Simulation summary

GFN1-xTB (tight binding) run on GaAl2P3 [#36], Cmc21 chemical order, 33% hetero-pairs finished: E − E(Cm ordering) = 5.996 meV/atom